{"compound": "InGa3P2Sb2", "space_group": "P-4m2", "system": "neutral P-on-Sb antisite, 32-atom cell", "method": "DFT (r2SCAN)", "avg. 1NN radial relaxation around the defect (+ outward, − inward) [Å]": -0.190, "largest displacement of a host atom [Å]": 0.211}
{"compound": "Ti6RuFe", "system": "(100) film, about 11 Å thick ({110} on the underlying tetragonal axes)", "method": "AM05", "computed band gap [eV]": 0.0}
{"compound": "ZrNbSnS6", "space_group": "P3m1, No. 156", "system": "selenium dopant on a sulfur site (Se_S) (site 5 of 6), 1 in 24", "method": "r2SCAN+D3(BJ)", "substitutional energy [eV]": 0.3}
{"compound": "ordered Ni5Al0.5Ga0.5As", "space_group": "I4/mmm, No. 139", "method": "DFT (PBEsol)", "atomic volume [Å³ per atom]": 12}